{"compound": "a shorted capacitor of tetragonal (P4mm) PbZr0.5Ti0.5O3 (001) between Ru(0001) electrodes", "system": "11 cation planes thick, ending in PbO, ordered alloy, hcp Ru strained to fit the film, single domain", "method": "PBEsol on r2SCAN+rVV10 geometries", "remark": "not checked against measurements; an interface reacted", "out-of-plane electric field in the film (negative if it opposes the polarization) [MV/cm]": 2.6}